Simulation summary

Q: What does r2SCAN meta-GGA give for Pt3PdGeSi3 (space group Pm)?
A: The lattice constant a is 5.651 Å, the length of lattice vector b is 3.598 Å, the cell length c is 6.046 Å, the mass density is 11.46 g cm⁻³, the mean nearest-neighbor separation is 2.429 Å and the conventional-cell β is 90.38 °.

Q: What does MACE-MPA-0 (machine-learned potential) give for Sc2Hf3C4O (space group R3m)?
A: The elastic tensor component C44 is 129.4 GPa.

Q: What does BLYP give for InOH (space group Fddd)?
A: The atomic volume is 13.0 Å3/atom.

Q: What does DFT (PBEsol) give for HfSnO4 (hafnium tin oxide) (space group P-4m2)?
A: The atomic volume is 11.3 Å3/atom.

Task: estimate the DFT (PBEsol) result for Ta5MoC3N3 (space group Imm2).
Answer: mass density 13.02 g cm⁻³, mean nearest-neighbor separation 2.076 Å, lattice constant a 5.800 Å, length of lattice vector b 9.063 Å, cell length c 5.235 Å and mean bond length between the Mo site and its 3 nearest neighbours 2.028 Å

Q: What does r2SCAN+rVV10 give for FePtNi2 (space group R-3m)?
A: The magnetic moment per atom is 1.15 μB per atom.

Q: What does DFT-LDA give for ordered Ta0.5Nb0.5P (space group Imm2) (remark: without LO-TO splitting)?
A: The highest Γ-point phonon frequency is 405 1/cm.

Q: What does HSE06@PBE give for Ga3Al3AsP5 (space group P1) (pressurized to 0.5 GPa)?
A: The calculated bandgap energy is 2.22 eV.

Task: estimate the r2SCAN meta-GGA result for thallium manganese trifluoride (space group Pm-3m) (under uniaxial strain of +1.5% in the [001] direction).
Answer: calculated bandgap energy 2.60 eV

Task: estimate the r2SCAN meta-GGA result for face-centered cubic palladium.
Answer: bulk modulus K 184 GPa
Experimentally, it has a bulk modulus of 180 GPa (fcc).

Task: estimate the MACE-MPA-0 (machine-learned potential) result for RuMoN2 (ruthenium molybdenum nitride) (space group P4/mmm).
Answer: frequency of the lowest Γ-point optical mode (negative values denote imaginary frequencies) -384.2 1/cm

Q: What does PBEsol+U give for La3TiO6 (lanthanum titanium oxide) (space group Pm)?
A: The largest atomic spin magnetic moment is 0.729 Bohr magnetons.